Calculated properties

At the r²SCAN level, monoclinic Ca2 F8 Sn1 (C2/m) (+1.5% shear strain between [010] and [001]) shows an εs of 7.1.
According to r²SCAN, rhombohedral thallium bismuth sulfide (TlBiS2) (R-3m) (at 0.5 GPa) (remark: doubtful) has an εs of 94.8.
At the r²SCAN+D3(BJ)-ATM level, monoclinic Al1 O6 Sc1 Y2 (C2/m) shows an εs of 47.7.
According to PBEsol, rhombohedral Ga1 Mg3 O6 Sc1 (R3m) has an εs of 12.3.
According to r²SCAN, Zr4Rh4As3P (P-43m) has an εs of 21.3.
According to r²SCAN, tetragonal Ca1 F4 Rb2 (I4/mmm) has an εs of 11.8.
According to PBEsol, orthorhombic Cl2 Cu1 Li4 N1 (Immm) (remark: doubtful) has an εs of 9.4.
At the r²SCAN level, rhombohedral ordered Na0.5Li0.5SnBr3 (R3) shows an εs of 11.3.
At the PBEsol level, orthorhombic Br1 Cl2 F4 I1 K4 (Amm2) shows an εs of 8.1.
At the r²SCAN level, orthorhombic La1 Mo1 N3 (Pmc2_1) (+0.8% uniaxial strain along [010]) shows an εs of 78.1.
According to SOGGA, tetragonal As2 Ca1 Mg1 Rb2 (P-4m2) (on the lattice of Rb2CaMgSb2) (remark: doubtful) has an εs of 17.0.
At the r²SCAN+D3(BJ)-ATM level, cubic ordered Sr0.5Ca0.5Al2O4 (F-43m) shows an εs of 10.0.
At the r²SCAN level, Ca2Ta2O7 (P-1) shows an εs of 9.2. Experiment gives Ca2Ta2O7 (monoclinic weberite polytype) a static permittivity of 22.6 (ceramic, microwave frequency, corrected for porosity).
According to PBEsol, monoclinic ordered Zn0.5Cd0.5S0.5Se0.5 (Cm) (-1% biaxial strain in the (001) plane) (remark: doubtful) has an εs of 9.9.
According to r²SCAN, rhombohedral ordered Cd0.5Mg0.5S0.5Se0.5 (R3m) (+0.75% biaxial strain in the (0001) plane) has an εs of 8.0.
According to PBEsol, orthorhombic aluminum niobate (AlNbO4) (Pnc2) has an εs of 23.2. In the lab, AlNbO4 (C2/m) shows a static permittivity of 12 (ceramic, microwave frequency).